1. Ti2V2AlC3 (space group P63/mmc), spin-orbit: if heavy: phonons alone in r2SCAN, at 300 K phonon contribution to the electrical resistivity at 300 K 23.97 micro-ohm cm, electronic mean free path ℓ at T = 300 K from r²SCAN, with any spin–orbit coupling correction included 8.6 nm
2. tetragonal RbTlS₂ (space group I4/mcm, #140): r2SCAN meta-GGA elastic shear modulus 14 GPa, Young's modulus 34 GPa
3. cubic TiV₂O₇ (space group Pa-3, #205): Meep, on r2SCAN with the gap of HSE06 wire grid polariser extinction ratio (ER) at 193 nm 16.8 dB, optical transmittance of the wire grid at a wavelength of 193 nm 27 %
4. tetragonal Si₃C₂S₂ (space group P-4m2, #115): r2SCAN+rVV10 ΔH_f -0.42 eV per atom